Task: estimate the HSE result for (SeOCl₂)(BrCl)₂ (P1).
Answer: calculated band gap 3.33 eV

Task: estimate the r²SCAN result for Lu₆Ta₃N₇ (R3̄m) (treated as non-magnetic).
Answer: calculated band gap 0.00 eV

Q: What does r²SCAN give for ThCr2Si2-type BaZn₂P₂?
A: The calculated band gap is 0.14 eV.

Task: estimate the r²SCAN result for RbYbBr₃ (Pnma).
Answer: calculated band gap 0.87 eV